DFT results

| crystal | symmetry | system | method | result |
|---|---|---|---|---|
| CaMnF6 | R-3m, no. 166 | - | LDA+U | largest single-site spin moment (m_max) 2.868 μB |
| CaVZnF6 | P312 | +2.4% biaxial strain in the (0001) plane | DFT (PBEsol) | largest single-site spin moment (m_max) 2.354 μB; strain-induced change in total energy 4.067 meV/atom; mean in-plane normal stress in the tension-positive convention 2.120 GPa |